{"compound": "reaction WF5Cl(g) + e⁻ → WF4Cl⁻(g) + F(g)", "method": "PBE0-D3(BJ)//ωB97X-D3(BJ)", "remark": "not checked against measurements", "reaction threshold energy from thermochemistry at 0 K [eV]": 2.10}
{"compound": "gas-phase dissociative electron attachment e⁻ + c-C4F6 → C4F5⁻ (SMILES F[C]1C(F)=C(F)C1(F)F) + F", "system": "parent molecule: hexafluorocyclobutene", "method": "ωB97M-V//ωB97X-D3(BJ)", "remark": "not checked against measurements", "reaction threshold energy from thermochemistry at 0 K [eV]": 2.89}
{"compound": "gas-phase dissociative ionization e⁻ + ZnEt(OEt) → ZnEt⁺ + OEt + 2 e⁻", "method": "CCSD(T)//ωB97X-D3(BJ)", "remark": "not checked against measurements; a structure keeps a stray imaginary mode", "reaction threshold energy from thermochemistry at 0 K [eV]": 10.83}
{"compound": "XeF2⁺ formation from gas-phase XeF3 (e⁻ + XeF3 → XeF2⁺ + F + 2e⁻)", "method": "PBE0-D3(BJ)//ωB97X-D3(BJ)", "remark": "not checked against measurements", "reaction threshold energy from thermochemistry at 0 K [eV]": 12.48}